Calculated properties

HfZr2Ge2 (No. 127), (100) surface plane; r2SCAN+rVV10; surface energy per unit area 2.19 J m⁻²